Calculated properties

crystal, case, method, remark, "reactant-complex free energy at 25 °C, referenced to the free reactants [kJ mol⁻¹]", G(adduct intermediate) − G(separated reactants) at 25 °C [kJ mol⁻¹], "Gibbs energy of the second transition state relative to the separated reactants (Si-O forms, Si-Si breaks and H transfer, 25 °C) [kJ/mol]", "relative Gibbs energy of the post-reaction complex (25 °C, separated reactants as zero) [kJ mol⁻¹]"
aqueous-phase reaction of HO2⁻ with the silicon cluster model Si(SiH3)F2-SiH3 that breaks the Si–Si bond but not the O–O bond, "3 additional explicit water molecules, 1 M etchant, associative mechanism", ωB97M-V/SMD//B3LYP-D4, this method missed its lab check, 14.8, -50.2, 10.6, -158.2